When Al2CaO4 (P21/m, no. 11) is calculated with r2SCANh, the net magnetic moment μ is 0.00 μB/atom.
When Al3Cu7Th2 (P2/m, no. 10) is calculated with r²SCAN, the crystallographic density D_x is 8.52 g/cm³, the energy relative to competing phases is -1 meV per atom, the energy of cohesion is 4.52 eV/atom and the total DOS at the Fermi energy is 0.47 per eV per atom.
We ran HSE on Ag2GeTe4Zn (I-4, no. 82) and found that its phonon thermal conductivity in the direction of highest conductivity at 300 K from HSE06 Boltzmann transport calculations is 1.58 W m-1 K-1.
We ran r²SCAN on the (0001) surface of CuRh4 (R-3m, no. 166) and found that its surface energy is 1.94 J m-2.
We ran r2SCAN with independent particles and HSE06's gap, at long wavelengths on O2Ti-II (gap: HSE06, wavelength: 589, thickness: 500) and found that its zero-frequency IPA refractive index n(0) is 2.41 and its IPA birefringence Δn(0) in the static limit is 0.167. Experimentally, O2Ti (anatase, I41/amd) has a refractive index of 2.49 (at 589 nm, bulk). Experimentally, O2Ti (rutile, P42/mnm) has a size of the birefringence of 0.29 (at 589 nm, uniaxial positive).
When BaSn2Zn2 (P4/nmm, no. 129) is calculated with r2SCAN, from the optical spectrum, the free-carrier plasma frequency ω_p is 4.65 eV.
When ordered Mg0.5Hg0.5SnP2 (I-4, no. 82) is calculated with HSEsol, the computed E_g is 1.35 eV.
When the (12-32) surface of Al3Au2 (P-3m1, no. 164) is calculated with r²SCAN, the surface energy is 0.95 J m-2.